Compound & Space group & Case & Functional & Lowest ω$_{opt}$(Γ) (< 0 if imaginary) [cm-1] \\
\hline
NbPt3 & Pm-3m & +1% biaxial strain in the (001) plane & BEEF-vdW & 91.44 \\
monoclinic Mg$_2$Zn$_2$SnPbO$_8$ & C2/m & cell parameters taken from Mg$_2$Zn$_2$SnGeO$_8$ & r²SCAN & 77.70 \\
tetragonal Ca$_2$IrNiO$_6$ & I4/m & - & SevenNet-0 (machine-learned potential) & -131.2 \\
cubic Ba$_2$MgSeO$_6$ & Fm$\bar{3}$m & - & PET-OMat-S (machine-learned potential) & 130.1 \\
TaTiGeSi3 & C2 & - & PET-OMat-S (machine-learned potential) & 135.2 \\
orthorhombic BaSrCo$_2$Ga$_2$Sn$_4$ & Amm2 & cell parameters taken from BaSrPt$_2$Ga$_2$Sn$_4$ & PBEsol & 37.73 \\
orthorhombic YRuIr & Imma & (001)-plane biaxial strain: -1.5% & PET-OMAD-S (machine-learned potential) & 75.73 \\
Zr2TiAu & P4/mmm & - & PBEsol & 91.22 \\